First-principles data

Compound	Space group	System	Functional	Result
Ga6N2P2SbAs	#1	-	r²SCAN	formation energy -0.28 eV/atom
indium monosulfide	#58	+1% biaxial strain in the (001) plane, other dimensions held	PBEsol	static dielectric constant 18.5